Calculations on orthorhombic MoS4W [No. 35] with r2SCAN+rVV10 shifted to the HSE06 gap yield a refractive index n_a at 589 nm of 4.49, a RI at 589 nm (along b) of 3.00 and a refractive index n_c at 589 nm of 4.44.
With r2SCAN+U shifted to the HSE06 gap, we obtain for monoclinic LaO8P2V [No. 12] a refractive index n (λ → ∞) of 1.76, a high-frequency dielectric constant of 3.08, a real refractive index (589 nm) of 1.78, a double refraction at long wavelengths of 0.056, a Δn at 589 nm of 0.061 and an Abbe number of 42.
Calculations on tetragonal Fe2V [No. 139] with DFT-r2SCAN yield a principal EFG component V_zz at the V site of 0.35 ×10²¹ V/m², an electric field gradient asymmetry η at the vanadium nucleus of 0.00, an abs(C_Q) for V of 0.439 MHz, a highest zero-field quadrupole resonance frequency of the V nuclei of 0.094 MHz, a principal EFG component V_zz at the Fe site of -2.02 ×10²¹ V/m² and an electric field gradient asymmetry η at the iron nucleus of 0.00.
Calculations on NaAcRuH6 [P3m1] with DFT-r2SCAN yield an Ac 6d orbital occupancy per atom of 1.8, an occupied Ac 6d band centre relative to the VBM of -3.17 eV, an Ac 5f orbital occupancy per atom of 0.5, an occupied Ac 5f band centre relative to the VBM of -2.55 eV, a Ru 4d orbital occupancy per atom of 7.4 and an occupied Ru 4d band centre relative to the VBM of -1.41 eV.
Calculations on tetragonal Cs2Ga3 [No. 139] with DFT-r2SCAN yield a mean Bader effective charge Q_B of Cs of 0.65 e and a mean Bader effective charge Q_B of Ga of -0.43 e.
Calculations on N3H13S2O8 [C2/c] with r2SCAN+rVV10 yield a VB1–VB2 splitting of 0.00 eV.
Calculations on BaTm2Se4 [Pnma] with r2SCAN+rVV10 (remark: 4f levels left out) yield an energy above hull (E_hull) of 0.0 meV atom⁻¹ and a volumetric mass density of 6.77 g/cm³.
With DFT-r2SCAN, we obtain for tetragonal CoSn4 [No. 123] a Co 3d orbital occupancy per atom of 8.0, a band center ε_3d − E_F of occupied Co states of -1.73 eV, a Sn 5s orbital occupancy per atom of 1.5, a band center ε_5s − E_F of occupied Sn states of -7.42 eV, a Sn 5p orbital occupancy per atom of 2.6 and a band center ε_5p − E_F of occupied Sn states of -3.47 eV.
With DFT-r2SCAN, we obtain for rhombohedral OPSc2 [No. 166] a ⟨V_Bader⟩(Sc) of 10.2 Å³, a ⟨V_Bader⟩(P) of 24.0 Å³ and a ⟨V_Bader⟩(O) of 14.2 Å³.
With DFT-r2SCAN, we obtain for rhombohedral Al4Pt2Rh [No. 166] an incompressibility of 178 GPa.
Calculations on tetragonal N5ScZr4 [No. 87] with DFT-r2SCAN yield an incompressibility of 255 GPa.
With DFT-r2SCAN, we obtain for V2AuGa [P4/mmm] a largest on-site spin moment (sphere-integrated) of 1.69 μ_B and an energy of the most stable non-altermagnetic spin configuration with respect to the most stable altermagnetic one of -14 meV per magnetic atom.